Calculated properties

compound, case, theory, remark, segregation energy from a substitutional site in bulk CuAl2 (negative if bound) [eV]
Co substituting for Cu at the Σ5 (310)[001] symmetric tilt grain boundary in θ-CuAl2, "substituting for Cu 2.0 Å from the boundary plane, one solute atom per 0.91 nm²", r2SCAN meta-GGA, not checked against measurements, -0.09